formula & system & method & result \\
\hline
gaseous BH(CO) & name: carbonylhydridoboron & ωB97M-V//ωB97X-D3(BJ) & ground state multiplicity M 3 \\
gaseous Rh(CH2CHCH2)(CO)2 & - & ωB97M-V//PBE0-D3(BJ) & electronic ground-state spin multiplicity 1 \\